Task: estimate the DFT-PBEsol result for NbOI2-structured monolayer NbOBr2 (coherent single-domain switching under -1% biaxial strain, lattice vectors fixed) (remark: not checked against measurements).
Answer: uniform polarization reversal barrier 1.31 meV per 8-atom cell